Simulation summary

a single Mn adatom on Pt(111) under 3% of biaxial compression by r2SCAN+rVV10 → distance to the nearest Pt atom (at its lowest site) 2.51 Å, height above the clean surface's outermost atom (at its lowest site) 2.02 Å, Bader charge (at its lowest site) 0.95 e, magnitude of its Hirshfeld spin moment (at its lowest site) 4.62 μB, energy in the hcp hollow less that in the fcc hollow -0.005 eV
amorphous SiO2 presenting 1.4 free OH per nm², reaction Si(hfac)2* + Hhfac(g) → Si(hfac)3* + H* (on O) at a top Si atom (originally bonded to 4 O), 1.45 nm² cell by HSE06-D3(BJ)//r2SCAN+rVV10 (remark: not checked against measurements; a state is an ion pair, not a neutral adsorbed molecule; a state may be metastable; another Si also takes a fifth neighbour, which the equation doesn't show; crowded by its periodic images; one patch of a glass that a learned potential made; the site is in a strained three-membered ring; the surface is metastable, as it has a lower form) → reaction energy of the ligand's uptake -0.56 eV
Ge-N cleavage by aqueous HF2⁻ etchant on surface-oxidized Ge nitride (surface cluster model GeF3-NH2), 3 further explicit waters, etchant at 1 mol/L, an alternative to the lowest path found, associative path by PBE0-D3(BJ)/SMD//B3LYP-D4 (remark: this method missed its lab check; rough, as a constrained structure stands in for a saddle) → Gibbs energy barrier at 25 °C (largest rise from the reactants or any minimum reached first) 87.4 kJ/mol
gaseous SiH3(dmae), name: (2-dimethylaminoethoxy)silane by G0W0@ωB97X-D3(BJ)//ωB97X-D3(BJ) → binding energy of occupied level 1 (counted from the highest, with levels of like energy grouped) 9.1 eV, binding energy of occupied level 2 (counted from the highest, with levels of like energy grouped) 10.5 eV, binding energy of occupied level 3 (counted from the highest, with levels of like energy grouped) 11.0 eV, binding energy of occupied level 4 (counted from the highest, with levels of like energy grouped) 12.0 eV, binding energy of occupied level 5 (counted from the highest, with levels of like energy grouped) 12.4 eV, binding energy of occupied level 6 (counted from the highest, with levels of like energy grouped) 13.3 eV